First-principles data

Calculations on the Sc-Bi compound Sc₂Bi (space group I4/mmm, No. 139) with r²SCAN yield a magnetization M of 0.55 μ_B/atom.